Calculated properties

formula	space group	system	method	result
monoclinic In<sub>2</sub>Ga<sub>2</sub>STe<sub>5</sub>	Cm, monoclinic	+4.5% (100) biaxial strain	PET-OMAD-S (machine-learned potential)	strain energy 20.71 meV per atom; avg. in-plane stress (+ = tension) 2.132 GPa
orthorhombic Ti<sub>6</sub>NbAl<sub>5</sub>	Cmmm, orthorhombic	under biaxial strain of +2.4% in the (010) plane, other dimensions fixed	GGA-PBEsol	strain energy 16.18 meV per atom; avg. in-plane stress (+ = tension) 6.319 GPa
cubic ordered Hf<sub>0.5</sub>Zr<sub>0.5</sub>Fe<sub>2</sub>	F-43m, cubic	+1% [001] uniaxial strain	PET-OMat-S (machine-learned potential)	strain energy 0.618 meV per atom; uniaxial stress σ (positive in tension) 1.395 GPa
α-boron	-	+1.6% [11-20] uniaxial strain	MACE-MPA-0 (machine-learned potential)	strain energy 1.385 meV per atom; uniaxial stress σ (positive in tension) 3.767 GPa
tetragonal Ag<sub>8</sub>Ni	I4/mmm, tetragonal	under biaxial strain of +3% in the (001) plane, other dimensions fixed	HSE12	strain energy 16.37 meV per atom; avg. in-plane stress (+ = tension) 4.744 GPa
monoclinic Ba<sub>2</sub>CaTaO<sub>6</sub>	C2/m, monoclinic	-1% (001) biaxial strain	MACE-MPA-0 (machine-learned potential)	strain energy 1.570 meV per atom; avg. in-plane stress (+ = tension) -1.604 GPa
orthorhombic V<sub>11</sub>Mo	Immm, orthorhombic	+1.5% [010] uniaxial strain	SevenNet-l3i5 (machine-learned potential)	strain energy 1.443 meV per atom; uniaxial stress σ (positive in tension) 2.232 GPa
tetragonal MoFeIr<sub>2</sub>	P4/mmm, tetragonal	-1.2% [001] uniaxial strain	MACE-MPA-0 (machine-learned potential)	strain energy 2.552 meV per atom; uniaxial stress σ (positive in tension) -4.765 GPa
La6Al2NO	Fm-3m	-3% biaxial strain in the (110) plane, other dimensions held	MACE-MPA-0 (machine-learned potential)	strain energy 24.26 meV per atom; avg. in-plane stress (+ = tension) -5.441 GPa
monoclinic ordered Al<sub>0.25</sub>In<sub>0.75</sub>Br<sub>3</sub>	C2, monoclinic	+1.6% (100) biaxial strain	PET-MAD-S 1.6+D3(BJ) (machine-learned potential)	strain energy 2.627 meV per atom; avg. in-plane stress (+ = tension) 0.849 GPa
cubic CrRu<sub>3</sub>	Pm-3m, cubic	+2.4% [001] uniaxial strain	PET-OMat-S (machine-learned potential)	strain energy 5.019 meV per atom; uniaxial stress σ (positive in tension) 5.286 GPa
monoclinic Sr<sub>3</sub>MoO<sub>6</sub>	C2/m, monoclinic	-2.25% [010] uniaxial strain, lateral dimensions fixed	r²SCAN	strain energy 4.670 meV per atom; uniaxial stress σ (positive in tension) -4.224 GPa
orthorhombic La<sub>2</sub>Cu<sub>2</sub>O<sub>5</sub>	Pbam, orthorhombic	-1.6% (100) biaxial strain	PET-MAD-S 1.6 (machine-learned potential)	strain energy 4.544 meV per atom; avg. in-plane stress (+ = tension) -3.671 GPa
monoclinic Cs<sub>2</sub>K<sub>2</sub>Zn<sub>4</sub>Sb<sub>3</sub>P	Cm, monoclinic	+2.4% [001] uniaxial strain, lateral dimensions fixed	GGA-PBEsol	strain energy 4.126 meV per atom; uniaxial stress σ (positive in tension) 1.780 GPa
spinel zinc gallate	-	+1.6% [001] uniaxial strain, lateral dimensions fixed	GGA-PBEsol	strain energy 1.441 meV per atom; uniaxial stress σ (positive in tension) 3.990 GPa
triclinic C<sub>18</sub>H<sub>4</sub>Cl<sub>4</sub>As<sub>4</sub>S<sub>4</sub>	P-1, triclinic	+3% [001] uniaxial strain	r²SCAN+D3(BJ)	strain energy 1.581 meV per atom; uniaxial stress σ (positive in tension) 1.123 GPa
tetragonal ordered Cd<sub>0.5</sub>Zn<sub>0.5</sub>S	P-4m2, tetragonal	+0.8% (110) biaxial strain	GGA-PBEsol	strain energy 0.498 meV per atom; avg. in-plane stress (+ = tension) 0.539 GPa
monoclinic Cs<sub>2</sub>HfF<sub>4</sub>Br<sub>2</sub>	C2/m, monoclinic	+2% (001) biaxial strain	r²SCAN	strain energy 1.197 meV per atom; avg. in-plane stress (+ = tension) 0.477 GPa
rhombohedral ordered HgSe<sub>0.75</sub>Te<sub>0.25</sub>	R3m, rhombohedral	-1% (0001) biaxial strain	CHGNet 0.3.0 (machine-learned potential)	strain energy 0.419 meV per atom; avg. in-plane stress (+ = tension) -0.143 GPa
PtZr3S6Se2	R-3m	-0.8% uniaxial strain along [0001]	r²SCAN	strain energy 0.378 meV per atom; uniaxial stress σ (positive in tension) -0.586 GPa
monoclinic Ca<sub>2</sub>Cd<sub>3</sub>Cu<sub>2</sub>	C2/m, monoclinic	+1.6% (001) biaxial strain	PET-OMat-S (machine-learned potential)	strain energy 2.162 meV per atom; avg. in-plane stress (+ = tension) 0.933 GPa
orthorhombic Lu<sub>3</sub>AlO<sub>6</sub>	Cmc2<sub>1</sub>, orthorhombic	+2.4% (100) biaxial strain	GGA-PBEsol	strain energy 13.71 meV per atom; avg. in-plane stress (+ = tension) 7.702 GPa
Ga2AlPAs2	Imm2	-2% biaxial strain in the (010) plane	LDA	strain energy 9.198 meV per atom; avg. in-plane stress (+ = tension) -3.452 GPa
Ti3Co2PtSi3	Cm	+2% uniaxial strain along [001]	CHGNet 0.3.0 (machine-learned potential)	strain energy 1.575 meV per atom; uniaxial stress σ (positive in tension) 1.573 GPa
MoIr3	P63/mmc	-1% biaxial strain in the (0001) plane	GGA-PBEsol	strain energy 7.013 meV per atom; avg. in-plane stress (+ = tension) -7.989 GPa
orthorhombic Ga<sub>2</sub>AlAs<sub>3</sub>	Cmc2<sub>1</sub>, orthorhombic	-1.5% [100] uniaxial strain	r²SCAN	strain energy 2.093 meV per atom; uniaxial stress σ (positive in tension) -1.906 GPa
tetragonal chromium nitride (CrN)	I4/mmm, tetragonal	-3% [100] uniaxial strain, lateral dimensions fixed	MACE-MPA-0 (machine-learned potential)	strain energy 6.131 meV per atom; uniaxial stress σ (positive in tension) -8.676 GPa
monoclinic mercury(I) sulfate (Hg<sub>2</sub>SO<sub>4</sub>)	P2/c, monoclinic	-1.6% [010] uniaxial strain	rev-vdW-DF2	strain energy 0.396 meV per atom; uniaxial stress σ (positive in tension) -0.382 GPa
cubic cesium lead chloride	Pm-3m, cubic	+1% [110] uniaxial strain	PET-OMAD-S (machine-learned potential)	strain energy 0.184 meV per atom; uniaxial stress σ (positive in tension) 0.163 GPa
Sr3Al3Si2SbO14	P321	+1.5% biaxial strain in the (0001) plane	MACE-MPA-0 (machine-learned potential)	strain energy 3.084 meV per atom; avg. in-plane stress (+ = tension) 2.456 GPa
tetragonal Nb<sub>2</sub>Co<sub>3</sub>Al	P4/mmm, tetragonal	+4.5% (110) biaxial strain	MACE-MPA-0 (machine-learned potential)	strain energy 41.69 meV per atom; avg. in-plane stress (+ = tension) 9.595 GPa
monoclinic CoPtNi<sub>6</sub>Si<sub>8</sub>	Pm, monoclinic	-1% (001) biaxial strain	PET-OMat-S (machine-learned potential)	strain energy 1.745 meV per atom; avg. in-plane stress (+ = tension) -2.235 GPa